Crystal & Symmetry & System & Theory & Result & experiment \\
\hline
Sn$_{2}$GePb$_{5}$ & Pmm2 & - & DFT (r2SCAN) & density of electronic states g(E) within roughly 0.2 eV on either side of the Fermi level 0.183 states/eV per atom & - \\
β-cristobalite silica & Fd$\bar{3}$m & uniaxial [001] strain of -1.2% & DFT-PBE & electron effective mass m* 0.59 mₑ & SiO2 (amorphous): electron mass 0.5 m_e (film, tunnelling effective mass, thermally grown thin oxide, Fowler-Nordheim tunnelling) \\
InCuCs$_{2}$Br$_{6}$ & I4/mmm & +1.5% (110) biaxial strain & PBE+D3 & calculated bandgap 0.71 eV & - \\
MoW$_{2}$TaS$_{8}$ & P$\bar{6}$m2 & -1% (0001) biaxial strain & PBE+D3(BJ) & density of electronic states g(E) within roughly 0.4 eV on either side of the Fermi level 0.174 states/eV per atom; strain energy per atom 3.566 meV atom⁻¹; mean biaxial stress (tension positive) -2.992 GPa & - \\
SrAg4SnO4 & C2 & - & MACE-MPA-0 (machine-learned potential) & volume 18.5 Å³/atom & - \\
Sn$_{2}$NiCu$_{5}$ & Pmm2 & - & MACE-MPA-0 (machine-learned potential) & lowest zone-center optical phonon frequency (negative if imaginary) 85.61 cm-1 & - \\
WNbS$_{4}$ & P$\bar{6}$m2 & +4.5% (0001) biaxial strain & PBE+D3(BJ) & lowest zone-center optical phonon frequency (negative if imaginary) 24.11 cm-1 & - \\
Mg$_{2}$CaSb$_{2}$ & P$\bar{3}$m1 & +2.4% (10$\bar{1}$0) biaxial strain & PBE0@PBE & calculated direct band gap 2.716 eV & - \\
ZrGe$_{2}$SiO$_{8}$ & Cmmm & (001) biaxial strain, ε$_{∥}$ = +1.6%, ε$_{⊥}$ = 0 & DFT-PBEsol & ⟨d$_{NN}$⟩ 1.878 Å; shortest center-to-vertex distance in the Ge coordination polyhedron 1.922 Å; maximum distance from Ge to its first-shell neighbors 1.943 Å & - \\
PbSiPAs & R3m & at 4 GPa & rev-vdW-DF2 & volume 22.0 Å³/atom & - \\
full-Heusler Co$_{2}$VSi & - & - & DFT (r2SCAN) & total magnetic moment per atom 0.75 μ_B/atom & - \\
AlYO3 & P3m1 & at 4 GPa & GW (G₀W₀@PBE) & calculated direct band gap 4.853 eV & - \\